First-principles data

PBEsol run on intermetallic WMoNi6 in P-6m2, hexagonal finished: heat of formation = -0.1 eV/atom
r²SCAN run on Mg3ZnO4 in P-6m2 finished: heat of formation = -2.6 eV/atom
MACE-MPA-0 (machine-learned potential) run on intermetallic Fe2CoNi2 in R-3m, rhombohedral finished: heat of formation = 0.1 eV/atom
PET-OMAD-S (machine-learned potential) run on InGa3N4 (indium gallium nitride) in Pm-3m, cubic finished: heat of formation = 0.0 eV/atom
PBE+U run on BaAgV2F11 (barium silver vanadium fluoride) in I4/m, tetragonal finished: heat of formation = -2.9 eV/atom
PW91 run on CdZn4Se5 (cadmium zinc selenide) in I-4m2, tetragonal (remark: doubtful: it includes the strain energy of another functional's geometry) finished: heat of formation = -0.7 eV/atom
PBE run on PbZnSeTe in P3m1 finished: heat of formation = -0.4 eV/atom
PBEsol run on Al5P2As2Sb in Imm2 finished: heat of formation = -0.4 eV/atom
SevenNet-0+D3(BJ) (machine-learned potential) run on BiIn3O6 (bismuth indium oxide) in R3, rhombohedral finished: heat of formation = -1.6 eV/atom
RPBE run on ZrWO4F2 in Pmmm finished: heat of formation = -2.6 eV/atom
PET-OMat-S (machine-learned potential) run on MgCd2HgS4 (magnesium cadmium mercury sulfide) in P3m1, trigonal finished: heat of formation = -0.7 eV/atom
PBEsol run on ZrO2 in Pca21 finished: heat of formation = -3.7 eV/atom [expt.: ZrO2 (phase not stated): formation enthalpy = -259 kcal/mol, or -3.74 eV/atom (298 K)]
PET-MAD-S 1.6 (machine-learned potential) run on W2V2Ge3Si5 in Pm finished: heat of formation = -0.2 eV/atom
r²SCAN run on InS4Sb in Cmmm, orthorhombic finished: heat of formation = -0.2 eV/atom
PBEsol run on BaCaSn2O6 (barium calcium tin oxide) in Pm, monoclinic finished: heat of formation = -2.2 eV/atom
LDA run on MnFe3B4 (manganese iron boride) in Pm, monoclinic (remark: doubtful: it includes the strain energy of another functional's geometry) finished: heat of formation = -0.5 eV/atom
PBE run on CuCr4VS8 (copper chromium vanadium sulfide) in F-43m, cubic (remark: not the ground state) finished: heat of formation = -0.7 eV/atom
SevenNet-0 (machine-learned potential) run on Mg2O6SiSn in R3, rhombohedral finished: heat of formation = -2.4 eV/atom
r²SCAN run on Ba2RuTaO6 in P4/mmm (remark: doubtful: it includes the strain energy of another functional's geometry) finished: heat of formation = -2.7 eV/atom
PBEsol run on NaAgSc2Te4 (sodium silver scandium telluride) in P4/mmm, tetragonal finished: heat of formation = -0.8 eV/atom
PBEsol run on Br3CsI3RbTi in C2, monoclinic finished: heat of formation = -1.5 eV/atom
PBE+D3(BJ) run on CK4PbSe in R3m, rhombohedral finished: heat of formation = 0.0 eV/atom
optB88-vdW run on intermetallic Mg2LiIr3In2 in P-4m2, tetragonal (remark: doubtful: it includes the strain energy of another functional's geometry) finished: heat of formation = -0.4 eV/atom
PBE run on Pb3ZnS4 (lead zinc sulfide) in R-3m, rhombohedral finished: heat of formation = -0.5 eV/atom